Simulation summary

RPBE-D3//r²SCAN+rVV10 run on Si2Cl6 on bare tetragonal rutile TiO2(110), coverage 0.87 per nm², reacted: split into Si2Cl4 (on O) and 2 × Cl (on Ti), 2 Si-Cl bonds opened (remark: not checked against measurements; depends on the slab's thickness; other products may be lower) finished: reactive adsorption energy relative to the gas-phase molecule (negative = exothermic) = -2.65 eV
DFT (r2SCAN) run on HfZrO4 in Pc, C on O's site next to F on O's site, polar orthorhombic phase, Hf and Zr in alternate (001) planes, charge -1, on the O site with 2 Hf at 2.12 to 2.24 Å and 2 Zr at 2.15 to 2.26 Å and the O site with 2 Zr at 2.03 to 2.16 Å and 1 Hf at 2.13 Å, atom: Hf with 5 O at 2.08 to 2.20 Å, 1 C at 2.15 Å and 1 F at 2.27 Å, 2.1 Å from the defect finished: ground-state partial charge on hafnium from Bader analysis = 2.53 e, Δq_Bader(Hf) relative to the pristine bulk = -0.13 e
transition-state theory on rev-vdW-DF2//r²SCAN+rVV10 run on α-cristobalite SiO2(101) with 4.9 single silanols per nm², etch step (*O)SiF3 + CF2(g) → SiF3-CF2-*O (CF2 inserting into the Si-O back bond; once the site has reacted with 2 HF), 1.63 nm² cell (remark: r2SCAN+rVV10 missed its lab check on barriers) finished: log10 of the reaction rate per free site in s⁻¹ from the gas phase at 1 Torr and 25 °C = -7.4, log10 of the reaction rate per free site in s⁻¹ from the gas phase at 1 Torr and 250 °C = -4.2, log10 of the reaction rate per free site in s⁻¹ from the gas phase at 1 Torr and 600 °C = -2.4, common logarithm of the rate coefficient in s⁻¹ for crossing the barrier from the adsorbed state at 25 °C = -1.0, common logarithm of the rate coefficient in s⁻¹ for crossing the barrier from the adsorbed state at 250 °C = 4.1, common logarithm of the rate coefficient in s⁻¹ for crossing the barrier from the adsorbed state at 600 °C = 6.8
DFT (r2SCAN) run on H solute atom in the Σ7 (321)/[-111] symmetric tilt GB in face-centred cubic Ir, most favorable interstitial site, 1 solute per 0.83 nm² of boundary (remark: this method missed its lab check) finished: ΔE_seg from a bulk Ir interstitial site (negative = attractive) = -0.75 eV
HSE06 on r²SCAN geometries run on amorphous InGaZnO_x (In/Ga/Zn molar ratio 4/1/1), H atom (neighbours In at 1.77 Å (which has 4 O); nearest O at 2.56 and 2.58 Å) at interstitial H (charge -1; as H on metal; nearest metals In at 1.8 Å, In at 2.5 Å, In at 2.9 Å, Zn at 3.3 Å and Zn at 3.5 Å) (remark: such values missed their lab check, which had only other elements; a learned potential made the glass; usually not the lowest form at this charge; includes a lasting rearrangement of the glass) finished: NQCC C_Q for ²H = 0.058 MHz, asymmetry parameter of the nuclear quadrupole interaction = 0.04
scalar-relativistic r²SCAN run on pair of neutral F and Cs atoms in vacuum, stationary Cs atom bombarded by F at the stated lab energy, classical treatment, repulsive wall only, lowest state found (remark: not checked against measurements) finished: nuclear stopping cross-section Sn(E) at E = 114 eV = 82.0 eV Å², nuclear stopping cross-section Sn(E) at E = 343 eV = 153 eV Å², nuclear stopping cross-section Sn(E) at E = 1143 eV = 250 eV Å², nuclear stopping cross-section Sn(E) at E = 3429 eV = 348 eV Å²
r²SCAN+rVV10 run on clean Ru(10-10) surface after uptake of 6.5 O atoms/nm², 0.92 nm² supercell (remark: r2SCAN+rVV10's magnetism here may be an artefact) finished: no. of broken back bonds (whole cell) = 0.0
PBEsol + dilute-defect thermodynamics run on Pd2Si in P-62m, 0.2 at.% excess Si (remark: the same calculation in r2SCAN missed its lab check on diffusion in compounds; a lower path may exist; the crystal distorts easily, so it may depend on the cell) finished: Q_eff(V_Si, ⟂ c, 300 °C) = E_f + Em = 4.59 eV, Q_eff ⊥ c (300 °C, Si antisite-vacancy pair, formation + migration) = 2.57 eV, basal-plane apparent activation energy for diffusion by the Si interstitial mechanism at 300 °C, formation plus migration = 3.35 eV
LC-ωPBE-D3(BJ)/SMD//B3LYP-D4 with no outer waters and a literature proton hydration energy run on deprotonation of [MoOF4(H2O)] to [MoOF4(OH)]⁻ and H⁺ in aqueous solution (remark: the same calculation in ωB97M-V/SMD missed its lab check; the method's mean absolute error on like measurements is 4.1 log units) finished: acid ionization constant (pK_a) at 25 °C = -1.1
harmonic transition-state theory on rev-vdW-DF2 run on *Al(CH3)2ClF + *TaF4 → *Ta(CH3)F4 + *Al(CH3)ClF on Al-terminated Al3Ta(110) (remark: this method missed its lab check on barriers; the saddle is only one stage's, and another may be higher; the barrier may be too low, as DFT didn't follow the whole path; DFT didn't follow the whole path) finished: log10(kf/s⁻¹) at 200 °C, per site at unit coverages = -1.1, log10(kf/s⁻¹) at 300 °C, per site at unit coverages = 1.0, log10(kf/s⁻¹) at 400 °C, per site at unit coverages = 2.5, log10 of the backward rate constant in site⁻¹ s⁻¹ at 300 °C and unit coverages = 1.3
RPBE at r²SCAN's lattice run on zinc-blende Si0.5Ge0.5 in No. 216, H_i-O_i complex, an ordered alloy, charge -1, Cs symmetry, local vibrational mode: the 2nd highest of 8, shared by the defect's O and H finished: harmonic mode frequency ω (64-site supercell, Brillouin zone sampled at one point) = 899 cm-1
BEEF-vdW on rev-vdW-DF2 geometries run on unmodified copper (111), ordered monolayer of the phosphonic acid C18H39O3P (R-PO(OH)2 → RPO3* + H2, R = octadecyl), coverage 5.21 molecules nm⁻², 2 per surface cell (remark: not checked against measurements; includes a rearrangement of the surface) finished: average reaction energy per adsorbate (uncoated surface and gas as reference, negative = favourable) = -0.96 eV
ωB97M(2)//PBE0-D3(BJ) run on gas-phase reaction HfCp(NMe2)3 + NH3 → Hf(NH2)(NMe2)3 + CpH (remark: not checked against measurements; the barrier from the reactants' complex may be much higher) finished: one-step activation enthalpy at 298 K relative to the separated reactants = 136.1 kJ mol⁻¹
r²SCAN+rVV10 run on OH-containing amorphous SiO2 (OH/Si molar ratio 1/6, cell composition Si36O75H6), one NH3 molecule, guest at the saddle point, in the migration bottleneck of one glass model, centred 0.6 Å from the nearest atom before gas insertion, tightest contact H to O 2.01 Å (remark: the glass is a bond-switching model; what the saddle joins is unconfirmed; the barrier is only a lower bound for its path; a lower path may be missing) finished: harmonic vibrational frequency of the guest's 7th highest mode with the glass atoms frozen = 770 cm-1, harmonic vibrational frequency of the guest's 8th highest mode with the glass atoms frozen = 720 cm-1, harmonic vibrational frequency of the guest's 9th highest mode with the glass atoms frozen = 400 cm-1, harmonic vibrational frequency of the guest's 10th highest mode with the glass atoms frozen = 330 cm-1, harmonic vibrational frequency of the guest's 11th highest mode with the glass atoms frozen = 300 cm-1
B2GP-PLYP-D3(BJ)//ωB97X-D3(BJ) run on gas-phase dissociative electron attachment e⁻ + HfMeCl3 → HfCl3⁻ + CH3 (remark: not checked against measurements) finished: thermochemical threshold at 0 K = 2.03 eV
harmonic transition-state theory on RPBE//rev-vdW-DF2 run on CH3NH2(a) → CH3(a) + NH2(a), NiAl(110), Al/Ni termination finished: base-10 logarithm of the forward reaction rate constant in s⁻¹ at 200 °C = -7.3, base-10 logarithm of the forward reaction rate constant in s⁻¹ at 300 °C = -3.4, base-10 logarithm of the forward reaction rate constant in s⁻¹ at 400 °C = -0.7, log10 of the backward rate constant in site⁻¹ s⁻¹ at 300 °C and unit coverages = 1.3, log10 of the reactive sticking coefficient at 300 °C = -16.1